Calculated properties

SmRu<sub>2</sub>B<sub>2</sub> (space group Fddd, #70), (110) facet / DFT (r2SCAN) / surface energy σ: 2.02 J m-2
Ca<sub>3</sub>TeSe<sub>2</sub> (space group P6<sub>3</sub>/mmc, #194) / DFT (r2SCAN) / D<sub>calc</sub>: 3.98 g/cm^3 / energy relative to competing phases: 26 meV per atom / cohesive energy: 4.43 eV atom⁻¹
CaCd<sub>7</sub>Al<sub>4</sub>As<sub>4</sub>S<sub>8</sub> (space group R3m, #160) / r2SCAN+rVV10 / total magnetic moment per atom: 0.00 μB per atom
TaF (tantalum monofluoride) (space group P-1, #2) / DFT (r2SCAN) / total magnetic moment per atom: 0.00 μB per atom
Ga7C (space group P-1) / DFT (r2SCAN) / formation energy from the elements: 0.04 eV atom⁻¹
Y<sub>2</sub>ZnGeO<sub>6</sub> (space group P-1, #2) / DFT (r2SCAN) / calculated smallest valence-to-conduction band separation at the same k-point: 3.75 eV
V<sub>4</sub>MnFe<sub>3</sub> (space group P4/mmm, #123) / DFT (r2SCAN) / shear modulus G: 93 GPa / elastic modulus (E): 224 GPa
Ag<sub>2</sub>MgO<sub>2</sub> (space group P2<sub>1</sub>2<sub>1</sub>2, #18) / DFT (r2SCAN) / calculated band gap: 0.59 eV
LaRuSiO<sub>5</sub> (space group R-3m, #166) / DFT (r2SCAN) (remark: the magnetic order is undecided) / maximum local magnetic moment: 0.57 μB / magnetic polarization J: 0.12 T / magnitude of the spin polarisation of the Fermi-level density of states: 100 % / energy of the lowest non-ferromagnetic order relative to the ferromagnetic state: 1 meV per magnetic atom
MgB<sub>2</sub>O<sub>4</sub> (magnesium metaborate) (space group I-4, #82) / hybrid DFT (HSE06) / calculated band gap: 8.63 eV
Y<sub>5</sub>GeSe<sub>5</sub> (space group C2/m, #12) / r2SCAN+rVV10 / mean atomic volume: 26.0 Å³/atom
SnTaO<sub>2</sub>N (space group P-1, #2), (001) facet / r2SCAN+rVV10 / VBM depth below vacuum: 4.98 eV